Simulation summary

1. gallium arsenide (GaAs) [F-43m, no. 216], germanium on the arsenic site at the undissociated screw dislocation, Burgers vector 1/2⟨110⟩, line along ⟨110⟩, core structure: glide set, reconstructed with a double period, one defect per 16.0 Å of line: r2SCAN meta-GGA distance from Ge to its nearest atom (in the bulk, charge -1) 2.40 Å, Löwdin charge of Ge (in the bulk, charge -1) -0.16 e